Simulation summary

r2SCAN predicts that PdFeV6 [Pm-3] has a relative change in magnetic moment per unit volumetric strain, (dM/M)/(dV/V) of 3.71 and a bulk modulus (K) of 199 GPa.

r2SCAN gives ZnMnHf2 [P4/mmm] an elastic tensor component C11 of 258 GPa, an elastic tensor component C12 of 82.7 GPa, an elastic tensor component C13 of 103 GPa, an elastic tensor component C33 of 194 GPa, an elastic tensor component C44 of 69.9 GPa and an elastic tensor component C66 of 72.0 GPa.

r2SCAN gives Sn2Pd2ZrHf [Pm] an effective mass of holes in the b direction of 0.70 m₀, a hole mass along an axis tilted 17° from [10−1] of 0.71 m₀ and a hole mass along an axis tilted 6° from [101] of 0.73 m₀.

r2SCAN+rVV10 predicts that PdNpI6 [C2/m] has a mean atomic volume of 39.1 Å3/atom.

r2SCAN predicts that PdCoY4 [C2/c] has a magnetic moment of 0.00 Bohr magnetons per atom.

r2SCAN+rVV10 predicts that ZnTe [P42/mnm] has a theoretical min. direct gap of 1.95 eV and a theoretical E_gap with SO coupling of 1.68 eV. Measurements on ZnTe (cubic, F-43m) find a band gap of 2.26 eV (300 K). Measurements on ZnTe (sphalerite, F-43m) find a band gap of 2.2 eV.

r2SCAN predicts that La3In4Ge [I4/mcm] has a number of electrons in occupied 5p states per In atom of 2.0, an indium 5p band centre (filled states only, Fermi level at zero) of -1.96 eV, a number of electrons in occupied 4s states per Ge atom of 1.4, a germanium 4s band centre (filled states only, Fermi level at zero) of -7.51 eV, a number of electrons in occupied 4p states per Ge atom of 2.7 and a germanium 4p band centre (filled states only, Fermi level at zero) of -1.27 eV.

r2SCAN+U+rVV10 gives SnMnCdCl6 [P-31c] a tin electric field gradient (Vzz) of -0.015 ×10²¹ V/m², a quadrupole asymmetry parameter for tin of 0.00, a chlorine electric field gradient (Vzz) of -9.16 ×10²¹ V/m², a quadrupole asymmetry parameter for chlorine of 0.53, a magnitude of CQ(Cl) of 18.1 MHz and a frequency of the uppermost Cl NQR line of 9.47 MHz.

r2SCAN+SOC gives RbCsGeSe2S [C2/m] a spin splitting ΔEVB of 0.00 meV, a valence-band spin-splitting strength αv of 0.00 eV Å, a spin-orbit-induced spin splitting in the conduction band of 0.00 meV and a CB spin-splitting coefficient α of 0.00 eV Å.

r2SCAN predicts that Sn2MgNa2S6 [C2/m] has an energy above the convex hull of 0.0 meV per atom, a cohesive energy of 3.58 eV/atom, a calculated density of 3.40 g/cm3 and a formation energy per atom including spin-orbit coupling of -1.017 eV/atom.

r2SCAN gives ZrSc2CaO6 [R3] an elastic tensor component C15 of 7.7 GPa.

r2SCAN gives Be12Cr [I4/mmm] an intensity reflection coefficient at 450 nm of 49 %, an intensity reflection coefficient at 550 nm of 46 %, an intensity reflection coefficient at 633 nm of 49 % and an intensity reflection coefficient at 650 nm of 50 %.